DFT results

When the reaction [C4H9S]* + Ru(EtCp)2 → EtCp* + [C4H9S]Ru(EtCp) (Ru(EtCp)2 = bis(ethylcyclopentadienyl)ruthenium) at a full inhibitor layer of butanethiol (bound by BuSH → C4H9S* + H*; 0.7 per nm²) on dried a-SiO₂ substrate with strained Si exposed at the surface and free OH at 1.4 groups/nm² (in-plane cell area 1.45 nm², pressure of the gas 10 Pa) is calculated with transition-state theory on r2SCAN+rVV10 (remark: not checked against measurements; from a constrained structure, not a true saddle; one patch of a glass that a learned potential made; the slab has a lower form; with estimated vibrations), the log₁₀ of the Arrhenius prefactor for the surface reaction starting from the adsorbed state, in s⁻¹, at 250 °C is 11.1 and the log10[k(250 °C)/s⁻¹] for the adsorbed precursor state reacting is -19.7.